DFT results

BiLaO2IBr (#44); TASK; direction-averaged hole mass m_h (harmonic mean): 1.396 m₀; median optical transition energy: 7.551 eV
InSO3H (#2); MS2 (remark: doubtful); direction-averaged hole mass m_h (harmonic mean): 1.904 m₀
WTe2 (P-6m2), sheet, 3 layers; r2SCAN+rVV10 (remark: doubtful); direction-averaged hole mass m_h (harmonic mean): 0.395 m₀
Y2CBr2 (#166); optB88-vdW (remark: doubtful); direction-averaged hole mass m_h (harmonic mean): 0.893 m₀
PtSnSe4 (#12), 2D form, 3L; r2SCAN+rVV10; direction-averaged hole mass m_h (harmonic mean): 0.366 m₀
Cd3HgS4 (Amm2); DFT (r2SCAN); direction-averaged hole mass m_h (harmonic mean): 0.305 m₀; VRH shear modulus G: 16.36 GPa; E_Hill: 45.01 GPa; Voigt-Reuss-Hill Poisson ratio ν_VRH: 0.376; polycrystalline longitudinal sound velocity: 3.902 km/s; transverse elastic wave velocity in the polycrystal: 1.742 km/s
Pt3SnS8 (#164); TASK; direction-averaged hole mass m_h (harmonic mean): 1.017 m₀
ordered Hg0.25Mg0.5Cd0.25Te (#8); DFT (r2SCAN); direction-averaged hole mass m_h (harmonic mean): 0.224 m₀; formation energy referenced to the R3m phases of HgCd3Te4 and HgMg3Te4: 1.310 meV per atom
molybdenum(IV) telluride (MoTe2) (#187), 2D form, 2L; GLLB-SC; direction-averaged hole mass m_h (harmonic mean): 0.628 m₀
Mg3SeTe2 (#9); hybrid DFT (HSE06) (remark: doubtful); direction-averaged hole mass m_h (harmonic mean): 0.612 m₀
Al5N3As2 (#5); DFT (r2SCAN); direction-averaged hole mass m_h (harmonic mean): 1.393 m₀
Sr6Te2SeI6 (#12); r2SCAN+D3(BJ); direction-averaged hole mass m_h (harmonic mean): 0.717 m₀; formation energy referenced to the R-3m phases of Sr2TeI2 and Sr2SeI2: 4.990 meV per atom
Ag4TeSeS6 (P1); DFT (PBEsol) (remark: doubtful); direction-averaged hole mass m_h (harmonic mean): 1.264 m₀
Al5NAs4 (#8); vdW-DF3-opt2 (remark: doubtful); direction-averaged hole mass m_h (harmonic mean): 0.449 m₀
Al2InP2Sb (#119); DFT (r2SCAN); direction-averaged hole mass m_h (harmonic mean): 0.243 m₀
zinc silicon diphosphide (ZnSiP2) (#5); DFT (r2SCAN); direction-averaged hole mass m_h (harmonic mean): 0.291 m₀; VRH shear modulus G: 58.89 GPa; E_Hill: 146.3 GPa; Voigt-Reuss-Hill Poisson ratio ν_VRH: 0.242; polycrystalline longitudinal sound velocity: 7.115 km/s; transverse elastic wave velocity in the polycrystal: 4.149 km/s [experiment: ZnSiP2 (I-42d): hole mass = 0.4 m_e (300 K, Hall effect)]